Simulation summary

With LAK on r2SCAN geometries, we obtain for amorphous In-Ga oxide (In:Ga = 1:2) (defect-free) (remark: such values missed their lab check; a learned potential made the glass) a mean size of the quadrupole coupling C_Q of ⁷¹Ga (highest of 8 quenched samples) of 18.9 MHz and a scatter (1σ) of the mean size of the quadrupole coupling C_Q of ⁷¹Ga (over 8 quenched samples) of 0.8 MHz.